Computed values

| Formula | Space group | Method | Result |
|---|---|---|---|
| Ba3Ca2 | Cmcm | r²SCAN | μ_Ca -0.07 Bohr magnetons |
| TiTa | P2_1/m | r²SCAN | enthalpy of formation 0.1 eV atom⁻¹ |
| Cs2RbCrCl6 | Fm-3m | r²SCAN+U+rVV10 | electron density-of-states effective mass 12 m₀; NC (300 K) 9.8e+20 cm⁻³; CB1–CB2 separation within the CBM spin channel 0.00 eV; effective mass of holes 17 m₀; density of states effective mass of holes 20 m₀; VB effective density of states at room temperature 2.2e+21 cm⁻³ |
| Cs2Pa3NpO12 | R-3m | r²SCAN | energy offset between the first and second valence bands 0.16 eV |
| FeSn3Se | Pm-3m | r²SCAN | number of 3d electrons per iron atom in filled states 7.2; centre of gravity of the occupied Fe 3d states with respect to the top of the valence band -1.32 eV; number of 5s electrons per tin atom in filled states 1.6; centre of gravity of the occupied Sn 5s states with respect to the top of the valence band -6.69 eV; number of 5p electrons per tin atom in filled states 2.2; number of 4p electrons per selenium atom in filled states 4.7 |
| (H3O)(H2)Cl·2H2O | Cc | r²SCAN+rVV10 | nearest-neighbour spacing d(H–H) 0.75 Å; minimum O–H interatomic distance 0.98 Å; minimum H–Cl interatomic distance 1.95 Å |
| Zn4MnSe5 | R3m | r²SCAN | mean Bader atomic volume of zinc 14.7 Å³; mean Bader atomic volume of manganese 15.1 Å³; mean Bader atomic volume of selenium 31.5 Å³ |
| Fe7PtN2 | Fm-3m | r²SCAN | calculated E_gap 0.0 eV |
| NaLiFe2Si4O12 | C2 | HSE06 | largest sphere-integrated Fe moment magnitude 4.04 Bohr magnetons; largest sphere-integrated O moment magnitude 0.13 Bohr magnetons |
| ZrPd3In2 | P-3m1 | r²SCAN | average Zr Bader charge 1.71 e; average Pd Bader charge -0.87 e; average In Bader charge 0.45 e |
| SrGe2F6 | C2/m | r²SCAN+rVV10 | electron effective mass along the a axis 0.52 m₀; b-axis electron effective mass 1.1 m₀; me* (⊥ ab) 1.5 m₀ |
| Mn2FeGe | P4/mmm | r²SCAN | B0 108 GPa |
| NiCo3(PO4)4 | Pm | r²SCAN+U | stiffness coefficient c11 140 GPa; stiffness coefficient c12 6.3 GPa; stiffness coefficient c13 63.7 GPa; stiffness coefficient c22 144 GPa; stiffness coefficient c23 3.4 GPa; stiffness coefficient c33 172 GPa |
| Au3GeSb2 | I4/mmm | r²SCAN | bare Drude plasma energy 8.14 eV; minimum unscreened plasma energy over polarizations 5.44 eV; lowest-energy plasmon 9.93 eV; plasmonic FOM (−Re ε/Im ε) at 633 nm 1.4; solar energy absorption of an opaque layer 16 %; daylight transmittance of a 10 nm film 16 % |
| CaPt2GaGe | P4/nmm | r²SCAN | Ga NQCC (absolute value) 24.4 MHz; highest-frequency Ga NQR line 12.2 MHz; Ge-site Vzz -7.83 ×10²¹ V/m²; Ge-site field-gradient asymmetry parameter 0.00; Ge NQCC (absolute value) 37.1 MHz; highest-frequency Ge NQR line 6.19 MHz |
| LaAu2Sb | Pmmn | r²SCAN | Drude plasma frequency 3.51 eV; RMS Fermi velocity 5.53 ×10⁵ m/s; ρ0 × λ 24.0 ×10⁻¹⁶ Ω m²; ωp,min 2.82 eV; largest principal value of ωp 3.99 eV; ρλ along the most favorable axis 20.5 ×10⁻¹⁶ Ω m² |